First-principles data

| Formula | System | Method | Remark | Result |
|---|---|---|---|---|
| the reaction MoH(Cp)* → Mo(Cp)* + H* on Si-terminated hexagonal MoSi2(10-11) | - | harmonic transition-state theory on optB88-vdW//rev-vdW-DF2 | the same calculation in rev-vdW-DF2 missed its lab check on barriers | log10 of the forward rate constant in s⁻¹ (200 °C) 6.1; log10 of the forward rate constant in s⁻¹ (300 °C) 7.3; log10 of the forward rate constant in s⁻¹ (400 °C) 8.3; log10 of the backward rate constant in s⁻¹ (300 °C, per site at unit coverages) 6.6 |
| single N2 molecule on suspended graphene with a one-ring hexavacancy whose 6 edge carbons are substituted by nitrogen | at the saddle point for passage through the sheet | r²SCAN+rVV10 | within the noise | imaginary wavenumber along the path with the sheet held still 93 cm-1 |